DFT results

In2AlPAs2 in P3m1
functional: mBEEF
hole effective mass m<sub>h</sub>* harmonically averaged over directions: 0.175 mₑ

monoclinic KTlIn<sub>2</sub>Cl<sub>4</sub> in P2/m
functional: LDA
remark: doubtful
hole effective mass m<sub>h</sub>* harmonically averaged over directions: 0.388 mₑ

monoclinic Ag<sub>2</sub>AuGaF<sub>6</sub> in C2/m
functional: HSE06
remark: doubtful
hole effective mass m<sub>h</sub>* harmonically averaged over directions: 2.623 mₑ

monoclinic Na<sub>3</sub>In<sub>3</sub>Se<sub>4</sub>S<sub>2</sub> in C2/m
functional: PBEsol
remark: doubtful
hole effective mass m<sub>h</sub>* harmonically averaged over directions: 0.578 mₑ

tetragonal YGaV<sub>2</sub>O<sub>8</sub> in I-4
functional: r²SCAN
hole effective mass m<sub>h</sub>* harmonically averaged over directions: 1.828 mₑ

rhombohedral K<sub>4</sub>STe in R-3m
functional: PBEsol
remark: doubtful: two programs disagree under PBEsol
hole effective mass m<sub>h</sub>* harmonically averaged over directions: 1.936 mₑ

monoclinic Al<sub>2</sub>Ga<sub>2</sub>TiO<sub>8</sub> in C2/m
functional: r²SCAN
remark: doubtful
hole effective mass m<sub>h</sub>* harmonically averaged over directions: 3.560 mₑ

Cd5MgSTe5 in P3m1
functional: TM
hole effective mass m<sub>h</sub>* harmonically averaged over directions: 0.279 mₑ

trigonal SnPtS<sub>4</sub> in P3m1, m/n superlattice, m = 1, n = 1
functional: rev-vdW-DF2
hole effective mass m<sub>h</sub>* harmonically averaged over directions: 1.075 mₑ
G<sub>VRH</sub>: 24.76 GPa
Hill-averaged Young's modulus: 61.81 GPa
maximum zone-centre vibrational frequency of the computational cell: 347.4 1/cm
VRH Poisson's ratio: 0.248

trigonal YAlPAs in P3m1
functional: WC
hole effective mass m<sub>h</sub>* harmonically averaged over directions: 1.526 mₑ

orthorhombic Mg<sub>2</sub>ZnCd<sub>2</sub>O<sub>5</sub> in Imm2
functional: r²SCAN
hole effective mass m<sub>h</sub>* harmonically averaged over directions: 1.268 mₑ
maximum zone-centre vibrational frequency of the computational cell: 577.9 1/cm
energy of mixing ΔE<sub>mix</sub> (reference states: Mg<sub>2</sub>Zn<sub>3</sub>O<sub>5</sub> and Mg<sub>2</sub>Cd<sub>3</sub>O<sub>5</sub>, both in space group Imm2): 1.047 meV per atom

trigonal YSbO<sub>2</sub>S in P3m1
functional: TASK
hole effective mass m<sub>h</sub>* harmonically averaged over directions: 0.609 mₑ

orthorhombic Mg<sub>2</sub>ZnS<sub>2</sub>Se in Cmc2<sub>1</sub>
functional: LDA
hole effective mass m<sub>h</sub>* harmonically averaged over directions: 0.517 mₑ

LuSc2InN4 in Pmmm
functional: r²SCAN
hole effective mass m<sub>h</sub>* harmonically averaged over directions: 0.549 mₑ

trigonal In<sub>3</sub>Al<sub>3</sub>P<sub>2</sub>As<sub>4</sub> in P3m1
functional: PBEsol
hole effective mass m<sub>h</sub>* harmonically averaged over directions: 0.144 mₑ
G<sub>VRH</sub>: 33.37 GPa
Hill-averaged Young's modulus: 85.83 GPa
elastic stiffness coefficient c<sub>11</sub>: 116.9 GPa
elastic stiffness coefficient c<sub>12</sub>: 43.83 GPa

monoclinic InAl<sub>3</sub>P<sub>2</sub>SbAs in Cm
functional: TASK
hole effective mass m<sub>h</sub>* harmonically averaged over directions: 0.314 mₑ

monoclinic AgZnAlS<sub>3</sub> in Cm
functional: r²SCAN
hole effective mass m<sub>h</sub>* harmonically averaged over directions: 1.245 mₑ

trigonal Ba<sub>3</sub>Sc<sub>2</sub>WO<sub>9</sub> in P-3m1
functional: r²SCAN
hole effective mass m<sub>h</sub>* harmonically averaged over directions: 1.227 mₑ

rhombohedral Li<sub>4</sub>SrSb<sub>2</sub> in R-3m
functional: SCAN+rVV10
hole effective mass m<sub>h</sub>* harmonically averaged over directions: 0.317 mₑ

trigonal SrMg<sub>2</sub>H<sub>6</sub> in P-31m
functional: HISS
remark: doubtful
hole effective mass m<sub>h</sub>* harmonically averaged over directions: 0.897 mₑ

cubic HgHfF<sub>6</sub> in Fm-3m
functional: r²SCAN
remark: doubtful
hole effective mass m<sub>h</sub>* harmonically averaged over directions: 0.944 mₑ

triclinic Cu<sub>2</sub>TeI<sub>5</sub>Br in P1
functional: rVV10
remark: doubtful
hole effective mass m<sub>h</sub>* harmonically averaged over directions: 0.524 mₑ

orthorhombic Na<sub>2</sub>GeBr<sub>4</sub> in Cmmm
functional: rev-vdW-DF2
remark: doubtful
hole effective mass m<sub>h</sub>* harmonically averaged over directions: 1.534 mₑ

tetragonal InAl<sub>4</sub>P<sub>3</sub>As<sub>2</sub> in I-4m2
functional: LDA
hole effective mass m<sub>h</sub>* harmonically averaged over directions: 0.293 mₑ
G<sub>VRH</sub>: 42.19 GPa
Hill-averaged Young's modulus: 107.5 GPa
elastic stiffness coefficient c<sub>11</sub>: 145.4 GPa
elastic stiffness coefficient c<sub>12</sub>: 33.93 GPa